formula, space group, case, theory, remark, result
NbW3S3Se5, No. 156, -, DFT (LDA), -, density of states within about 0.4 eV of the Fermi level 0.256 states/eV per atom
Nb4CrN5, No. 87, -, DFT-PBEsol, -, lowest optical phonon at the zone centre (negative if imaginary) 100.2 cm⁻¹
scheelite-type LuVO4 (101) surface, -, 13.5-Å-thick slab, TM, doubtful: it includes the strain energy of another functional's geometry, surface energy 1.2 J/m2
Engel's salt (KMgH9C2O10), -, "neutral hydrogen vacancy (site 4 of 5), supercell size: 46 atoms", r2SCAN+D3(BJ)-ATM, -, net spin moment of the cell 1 μB; largest spin moment on one atom 0.425 μB